DyMg2Zn (F-43m, no. 216) was studied in r²SCAN (remark: 4f levels left out), where its calculated energy band gap equals 0.00 eV.
Within G0W0 with spin-orbit coupling, TlLa2VMo2O12 (C2/c, no. 15) is found to have a calculated energy band gap of 4.41 eV.
La4Sn3GeO14 (R-3m, no. 166) was studied in HSE, where its calculated energy band gap equals 4.29 eV.
Within r2SCAN+rVV10, LiHgGaTe3 (C2221) is found to have a calculated energy band gap of 1.15 eV.
rock-salt aluminium nitride was studied in r2SCANh, where its calculated energy band gap equals 6.34 eV. When AlN (hexagonal, P63mc) is measured, the band gap is 6.28 eV (0 K).
Hg2Zn5Se5 (Pm) was studied in r2SCAN+rVV10, where its calculated energy band gap equals 0.00 eV.
Within PBE0, calcium metatantalate (P-31m, no. 162) is found to have a calculated energy band gap of 6.68 eV. In the lab, CaTa2O6 (phase not stated) shows a band gap of 4.0 eV.
MnAlSi (Fdd2, no. 43) was studied in HSE, where its calculated energy band gap equals 0.29 eV.